Computed values

Compound; Theory; Adsorption energy difference between the foot of the step and the terrace (step minus terrace, negative if the step is favored) [eV]
single Rh adatom at a close-packed step of Ta(110); RPBE; -0.454